DFT results

- baddeleyite (ZrO2), Al dopant on a Zr site adjacent to an Al dopant on a Zr site, charge -1, spin 1/2, about C1 symmetry, nucleus: Zr with 7 O at 2.03 to 2.33 Å, 2.22 Å from the atom with the most spin: DD-PBE0 on HSE06 geometries (remark: this charge is never the stable one) quadrupolar coupling constant of ⁹¹Zr 36.1 MHz, net spin within the atom's Voronoi cell -0.006 electrons